Within r2SCAN+rVV10, VOF3 (#14) (temp. 300 K) is found to have a lattice thermal conductivity of 2.3 W/(m K), an isotopically pure lattice thermal conductivity of 2.3 W/(m K), a lattice thermal conductivity in 100 nm grains of 2.1 W/(m K), a lattice thermal diffusivity of 0.87 mm²/s, an isochoric heat capacity of 2.66 MJ/(m³ K) and a heat capacity weighted anharmonic linewidth percent of frequency of 3.2.
InSbTe3 (#160) (temp. 300 K) was studied in r2SCAN+rVV10, where its lattice thermal conductivity (a) equals 0.98 W/(m K) and its lattice thermal conductivity (b) equals 0.98 W/(m K).
Hg3(BO3)2 (#167) (temp. 300 K) was studied in r2SCAN+rVV10, where its lattice thermal conductivity equals 2.1 W/(m K), its isotopically pure lattice thermal conductivity equals 2.1 W/(m K), its lattice thermal conductivity in 100 nm grains equals 1.7 W/(m K), its lattice thermal diffusivity equals 0.97 mm²/s, its isochoric heat capacity equals 2.14 MJ/(m³ K) and its heat capacity weighted anharmonic linewidth percent of frequency equals 2.7.
Within DFT-r2SCAN, Li3AuS2 (Ibam) (at 300 K) is found to have a lattice thermal conductivity (a) of 3.1 W/(m K), a lattice thermal conductivity (b) of 2.8 W/(m K) and a lattice thermal conductivity (c) of 3.6 W/(m K).
Cd2TeS (#160) (temp. 300 K) was studied in r2SCAN+rVV10, where its lattice thermal conductivity equals 3.5 W/(m K), its isotopically pure lattice thermal conductivity equals 3.6 W/(m K), its lattice thermal conductivity in 100 nm grains equals 2.1 W/(m K), its lattice thermal diffusivity equals 2.6 mm²/s, its isochoric heat capacity equals 1.34 MJ/(m³ K) and its heat capacity weighted anharmonic linewidth percent of frequency equals 2.4.
Within DFT-r2SCAN, Sr2Al6O11 (#58) (temp. 600 K) is found to have a lattice thermal conductivity (a) of 2.4 W/(m K), a lattice thermal conductivity (b) of 1.6 W/(m K) and a lattice thermal conductivity (c) of 2.6 W/(m K).
Within DFT-r2SCAN, Pd5Al3 (#55) (temp. 600 K) (remark: metallic, and in good metals electrons carry most of the heat; by r2SCAN, their part is 33 W/(m K) at 300 K; the lattice part leaves out scattering by electrons, so may be too high) is found to have a lattice thermal conductivity (a) of 1.6 W/(m K), a lattice thermal conductivity (b) of 1.4 W/(m K) and a lattice thermal conductivity (c) of 1.6 W/(m K).
MgGa2S4 (#166) (temp. 300 K) was studied in r2SCAN+rVV10, where its lattice thermal conductivity equals 16 W/(m K), its isotopically pure lattice thermal conductivity equals 17 W/(m K), its lattice thermal conductivity in 100 nm grains equals 9.0 W/(m K), its lattice thermal diffusivity equals 9.1 mm²/s, its isochoric heat capacity equals 1.78 MJ/(m³ K) and its heat capacity weighted anharmonic linewidth percent of frequency equals 1.0.
Within r2SCAN+U, La7Mo7O30 (#148) (temp. 600 K) is found to have a lattice thermal conductivity of 1.4 W/(m K), an isotopically pure lattice thermal conductivity of 1.4 W/(m K), a lattice thermal conductivity in 100 nm grains of 1.3 W/(m K), a lattice thermal diffusivity of 0.48 mm²/s, an isochoric heat capacity of 2.91 MJ/(m³ K) and a heat capacity weighted anharmonic linewidth percent of frequency of 5.5.
Within r2SCAN+rVV10, Ba2ZnAs2 (#72) (temp. 600 K) is found to have a lattice thermal conductivity (a) of 0.82 W/(m K), a lattice thermal conductivity (b) of 0.70 W/(m K) and a lattice thermal conductivity (c) of 1.1 W/(m K).
Within DFT-r2SCAN, Nb2RuPtSn2 (#122) (temp. 300 K) is found to have a lattice thermal conductivity of 12 W/(m K), an isotopically pure lattice thermal conductivity of 12 W/(m K), a lattice thermal conductivity in 100 nm grains of 5.9 W/(m K), a lattice thermal diffusivity of 5.9 mm²/s, an isochoric heat capacity of 1.96 MJ/(m³ K) and a heat capacity weighted anharmonic linewidth percent of frequency of 0.46.
AgPdF3 (#11) (temp. 300 K) was studied in DFT-r2SCAN, where its lattice thermal conductivity (a) equals 1.1 W/(m K), its lattice thermal conductivity (b) equals 2.5 W/(m K) and its lattice thermal conductivity (c) equals 1.5 W/(m K).
CaCuAs (#194) (temp. 600 K) was studied in DFT-r2SCAN, where its lattice thermal conductivity (a) equals 3.1 W/(m K), its lattice thermal conductivity (b) equals 3.1 W/(m K) and its lattice thermal conductivity (c) equals 1.6 W/(m K).
Ga2GeSe (#122) (temp. 300 K) was studied in DFT-r2SCAN, where its lattice thermal conductivity (a) equals 9.9 W/(m K), its lattice thermal conductivity (b) equals 9.9 W/(m K) and its lattice thermal conductivity (c) equals 9.6 W/(m K).
Within r2SCAN+rVV10, GeTe2 (#122) (temp. 300 K) is found to have a lattice thermal conductivity (a) of 1.1 W/(m K), a lattice thermal conductivity (b) of 1.1 W/(m K) and a lattice thermal conductivity (c) of 1.8 W/(m K).
Within DFT-r2SCAN, α′-AlH3 (temp. 600 K) is found to have a lattice thermal conductivity (a) of 13 W/(m K), a lattice thermal conductivity (b) of 11 W/(m K) and a lattice thermal conductivity (c) of 19 W/(m K).